A neutral Sn vacancy in Zr4AuSnC2 (space group P-6m2) (32-atom cell) was studied in hybrid DFT (HSE06), where its density of states within about 0.4 eV of the Fermi energy equals 0.545 states/eV per atom. An aluminum-for-copper substitution ($\mathrm{Al_{Cu}}$) in infinite-layer SrCuO$_2$ (space group P4/mmm) (12.5% Al doping) was studied in hybrid DFT (HSE06), where its density of states within about 0.4 eV of the Fermi energy equals 0.125 states/eV per atom.